HSE06 on r²SCAN geometries run on amorphous Ga-Zn oxide (Ga:Zn = 1:1), O atom (neighbours Ga at 1.82 Å (which has 4 O), Ga at 1.86 Å (4 O), Zn at 1.93 Å (3 O); 2.8 Å from the defect) at an O vacancy holding one H (charge +1; as H on metal; the missing O was bonded to 2 Ga and 1 Zn; nearest metals Ga at 1.8 Å, Zn at 2.0 Å, Ga at 3.1 Å, Ga at 3.5 Å and Zn at 3.6 Å) (remark: such values missed their lab check; a learned potential made the glass) finished: oxygen-17 quadrupolar coupling C_Q = 5.67 MHz, asymmetry parameter η of the electric field gradient tensor = 0.23
PBEsol ΔSCF on r²SCAN geometries run on CuAu-I ordered InGaAs₂, Zn substituting for Ga next to Si substituting for Ga, In and Ga in alternate (001) planes (the real alloy is mostly random), charge 0, atom: As with 1 Si at 2.37 Å, 1 Zn at 2.53 Å and 2 In at 2.64 Å, 2.4 Å from the defect (remark: such values missed their lab check; one k-point can split like atoms by about 0.3 eV) finished: As 3d XPS chemical shift relative to the defect-free host = 0.07 eV